DFT results

crystal  space group  case  functional  mean outward relaxation of the nearest neighbours around the defect [Å]  maximum change in position of a host atom [Å]
AlGa4InAs6  P3m1  point defect V_As^{×} (site 1 of 6), periodic cell with 36 atoms  DFT-PBEsol  -0.293  0.495